When MgB₂N₂ [#166] is calculated with HISS, the computed band gap by HISS is 3.72 eV and the computed excess of the least direct gap over the band gap by HISS is 2.71 eV.
When potassium bismuthate (KBiO₃) [#62] is calculated with BEEF-vdW, with faces that a learned potential relaxed and DFT didn't, the formation energy of a 5 nm particle, from slabs that a learned potential relaxed and DFT didn't is -1.041 eV per atom.
When La2CuO4 [Cmce] is calculated with r2SCAN+U+rVV10, the computed least direct gap is 1.82 eV.
We ran DFT (r2SCAN) on the (101) surface plane of NiGa₄ [#139] (non-spin-polarized) and found that its work function is 4.3 eV.